Calculated properties

compound	space group	system	method	result
YScV2O8	#82	-1.5% biaxial strain in the (001) plane	DFT (PBEsol)	lowest zone-center optical phonon frequency (negative if imaginary) 146.0 cm^-1; mean high-frequency relative permittivity 5.596; direction-averaged n(0) 2.365; double refraction (n_e − n_o) -0.130
calcium selenate (CaSeO4)	#141	-	PET-OMAD-S (machine-learned potential)	lowest zone-center optical phonon frequency (negative if imaginary) 58.93 cm^-1; lattice thermal conductivity at 300 K, averaged over x, y and z 4.918 W/(m K); κ_L perpendicular to c at 300 K 4.145 W/(m K); κ_L,c(300 K) 6.465 W/(m K); isotropic average of the lattice thermal conductivity tensor at 300 K in the absence of isotopic disorder 4.958 W/(m K)